Simulation summary

Formula & Space group & System & Method & Remark & Result \\
\hline
Hf3InB4Bi & P3m1 & - & r²SCAN & - & formation energy -0.72 eV/atom \\
AgIn3P2Te2 & P-4m2 & - & a search for surface states (r2SCAN+rVV10) & a narrow gap among heavy atoms, without spin-orbit coupling & calculated reach of empty surface states into the gap 0.00 eV; calculated reach of filled surface states into the gap 0.00 eV; calculated part of the gap that surface states fill 0.00 eV \\
TlTaO3 & Pm-3m & - & r2SCAN+rVV10 & - & bulk modulus 214 GPa \\
Ba3SiO & Pnma & (120)-oriented surface & r²SCAN & perhaps lowered by a distortion & surface energy 0.55 J/m2 \\
LiAgCu2I4 & I-42m & - & r²SCAN & - & volume 30.5 Å³/atom \\
Mg5Zn2AlSbTe7 & Pmm2 & - & r2SCAN+rVV10 & - & volume 31.5 Å³/atom \\
Pt3Ge2 & Cmcm & - & r²SCAN & - & density 14.99 g/cm³; energy above competing phases 10 meV/atom; cohesive energy 5.40 eV/atom; states at Fermi level 0.36 per eV per atom \\
magnesium dimolybdate & Pa-3 & - & HSE & - & calculated band gap 5.11 eV \\